DFT results

Crystal	Symmetry	Case	Theory	Remark	Result
LiAlSe2	P-4m2	-	DFT (PBEsol)	-	ΔEf -1.0 eV atom⁻¹
MgZn2O3	I4/mmm	-	DFT (PBEsol)	without LO-TO splitting	maximum zone-center phonon frequency (no LO-TO splitting) 514 1/cm
La2ScSbTe6	Cm	-	MACE-MPA-0+D3(BJ) (machine-learned potential)	-	compression modulus 27 GPa
Ta3Tl	P4/mmm	at 4.5 GPa	PET-OMat-S (machine-learned potential)	without LO-TO splitting	maximum zone-center phonon frequency (no LO-TO splitting) 187 1/cm
Rb3ClI2	P-3m1	-	DFT (r2SCAN)	-	wavenumber of the lowest-lying optical phonon at the Brillouin zone centre (negative if imaginary) 40.43 1/cm
Sn3Se4Te2	P3m1	at 2 GPa	DFT-LDA	doubtful: it relaxed to a cell whose proportions differ from the given one's by over 8%	electronic DOS in a window of about ±0.2 eV centered on the Fermi energy 0.427 states/eV per atom
Mg2ZnI6	C2/m	-	DFT-LDA	-	effective mass of electrons 0.62 m₀
GeSb2S4	R-3m	-	DFT-LDA	-	calculated band gap 0.4 eV
SiN2	Pa-3	-	DFT (r2SCAN)	without LO-TO splitting	maximum zone-center phonon frequency (no LO-TO splitting) 1021 1/cm
Pt2Pd2In	Immm	-	HSE12	-	electronic DOS in a window of about ±0.2 eV centered on the Fermi energy 0.398 states/eV per atom
Nd2Ni2GeSi	P-6m2	-	PBEsol+DMFT	-	long-time d-shell moment in the paramagnet (maximum over sites) 0.111 μB; maximum instantaneous local moment of a d shell 1.019 μB; QP mass enhancement 1.196
B3 BeS	-	-1% biaxial strain in the (110) plane	DFT (r2SCAN)	-	total energy per atom referenced to zero strain 2.143 meV per atom; half-trace of the in-plane stress tensor (compression negative) -2.304 GPa
MgZr3N	Pmmm	at 12 GPa	DFT (PBEsol)	without LO-TO splitting	maximum zone-center phonon frequency (no LO-TO splitting) 633 1/cm
Nb2WTiSi4	Pmm2	-	hybrid DFT (HSE06)	-	calculated band gap 0.0 eV
HfNbC	R3m	-	DFT (PBEsol)	-	direction-averaged resistivity scaling figure of merit (ρ0λ) 10.71 10⁻¹⁶ Ω m²; in-plane ρλ product 12.25 10⁻¹⁶ Ω m²; ρ0λ along c 8.564 10⁻¹⁶ Ω m²; Hill-averaged Poisson ratio 0.373; longitudinal sound velocity vl (polycrystalline) 4.869 km s⁻¹; speed of sound (shear waves, polycrystal) 2.192 km s⁻¹
HfSn2S6	R-3	at 0.5 GPa	DD-r2SCANH	-	calculated band gap 1.7 eV